Computed values

crystal & symmetry & case & method & remark & result \\
\hline
Ca$_{2}$Pt$_{3}$InGa$_{4}$ & C222, no. 21 & - & r²SCAN & - & average DOS within approximately ±0.4 eV of the Fermi level 0.426 states/eV per atom \\
BaIrNiSi$_{2}$ & I-4m2, no. 119 & - & HISS & - & average DOS within approximately ±0.4 eV of the Fermi level 0.395 states/eV per atom \\
TaMoIr$_{2}$Co$_{4}$ & Amm2, no. 38 & - & r²SCAN & - & average DOS within approximately ±0.4 eV of the Fermi level 0.625 states/eV per atom; spin polarization P close to the Fermi level -23.29 %; maximum spin magnetic moment on a single atom 1.241 μB \\
Ta$_{5}$Sb$_{4}$ & I4/m, no. 87 & - & LDA & - & average DOS within approximately ±0.4 eV of the Fermi level 0.411 states/eV per atom \\
ordered Hf$_{1.5}$Zr$_{0.5}$NbN$_{3}$ & P-6m2, no. 187 & - & BEEF-vdW & - & average DOS within approximately ±0.4 eV of the Fermi level 0.343 states/eV per atom \\
Ag9In5 & P3m1 & - & rev-vdW-DF2 & doubtful & average DOS within approximately ±0.4 eV of the Fermi level 0.315 states/eV per atom \\
Mn$_{2}$Pt$_{3}$Ni$_{5}$ & P4/mmm, no. 123 & Ni-site Pd (site 2 of 3), 20% Pd & HSE & - & average DOS within approximately ±0.4 eV of the Fermi level 0.386 states/eV per atom; spin polarization P close to the Fermi level -39.56 %; total spin magnetic moment of the cell 13.09 μB; maximum spin magnetic moment on a single atom 4.085 μB \\
Zr$_{2}$TiTe$_{6}$ & - & neutral Te monovacancy (next to 2 Ti and 1 Zr) in a sheet, 27-atom cell & HSE03 & - & average DOS within approximately ±0.4 eV of the Fermi level 0.381 states/eV per atom \\
inverse Heusler Mn$_{2}$CoSb & - & neutral Co-on-Mn antisite defect (next to 4 Mn and 4 Sb), 32-atom cell & r2SCAN+rVV10 & doubtful: the run may have ended in a false, metastable or unconverged electronic or spin state & average DOS within approximately ±0.4 eV of the Fermi level 0.702 states/eV per atom; spin polarization P close to the Fermi level -55.88 %; total spin magnetic moment of the cell 69.2 μB; maximum spin magnetic moment on a single atom 3.807 μB \\
Cu7Ge & Fm-3m & Sn substituting for Ge, 1 in 4 & r²SCAN & doubtful & average DOS within approximately ±0.4 eV of the Fermi level 0.291 states/eV per atom \\
BaLaBi & I4/mmm, no. 139 & neutral La monovacancy, 30-atom cell & r²SCAN & - & average DOS within approximately ±0.4 eV of the Fermi level 0.975 states/eV per atom \\
LaFe$_{2}$Si & R3m, no. 160 & neutral Fe monovacancy (site 2 of 2), 32-atom cell & r²SCAN & - & average DOS within approximately ±0.4 eV of the Fermi level 0.710 states/eV per atom; spin polarization P close to the Fermi level -29.05 %; maximum spin magnetic moment on a single atom 2.638 μB \\